compound  system  theory  remark  energy of substitution [eV]
zinc-blende SiGe  Na atom occupying a Si lattice site, 1 in every 27 substituted  GGA-PBEsol  doubtful  2.24